DFT results

Crystal, Symmetry, System, Functional, "Bond distance r_Zr–O (bond with the largest elongation, shear strain 12.2%) [Å]", "Bond distance r_Zr–O (bond with the largest elongation, shear strain 13.1%) [Å]"
ZrO2, P21/c, "baddeleyite structure, axes a < b < c, β = 99°, in shear on (110) along [001], other stresses relaxed", r2SCAN, 2.365, 2.387